Formula & System & Functional & Remark & log10 of the site-normalized net reaction rate in s⁻¹ at 150 °C, with competing channels neglected & log10 of the site-normalized net reaction rate in s⁻¹ at 250 °C, with competing channels neglected & log10 of the site-normalized net reaction rate in s⁻¹ at 350 °C, with competing channels neglected & log10 of the site-normalized net reaction rate in s⁻¹ at 450 °C, with competing channels neglected \\
\hline
amorphous Al2O3 with 7.2×10¹⁴ OH/cm² & reaction acetone → C3H5O* + H* (as an enolate), 1.11 nm² cell, gas at 10 Pa & transition-state theory on HSE06-D3(BJ)//r²SCAN+rVV10 & r2SCAN+rVV10 missed its lab check on sticking probabilities; a lower path may exist; includes a surface proton's move; one patch of a glass that a learned potential made; other bonds change too; the product can fall back, so it assumes a further step that takes 1 s; the slab has a lower form; with estimated vibrations & -9.0 & -10.3 & -11.1 & -11.7 \\
amorphous Si3N4 functionalized with fluorine at 4.3 atoms/nm² and NH at 4.3 groups/nm² & reaction N-H* + Hf(NMe2)4 → N-Hf(NMe2)3* + HNMe2 (Hf(NMe2)4 = tetrakis(dimethylamido)hafnium), 1.16 nm² cell, gas at 10 Pa & transition-state theory on optB88-vdW//r²SCAN+rVV10 & r2SCAN+rVV10 missed its lab check on sticking probabilities; crowded by its periodic images; its edge-sharing tetrahedra may be unusually reactive; one patch of a glass that a learned potential made; the slab has a lower form; with estimated vibrations & 3.8 & 2.1 & 0.8 & -0.1 \\